Crystal & Symmetry & System & Functional & Calculated E_gap [eV] \\
\hline
ordered Hg₀.₅Zn₀.₅Se(101̄0) slab & P6₃mc, no. 186 & film thickness 7.2 Å & HSE06 & 1.52 \\